Computed values

According to r2SCAN meta-GGA, GaRu₆Mn₅ in Cmmm has a shear elastic modulus of 114 GPa, a Young's modulus (Y) of 289 GPa, a Poisson's ratio of 0.27, a density of 9.82 g/cc, a B of 207 GPa and an elastic anisotropy index Aᵁ of 0.66.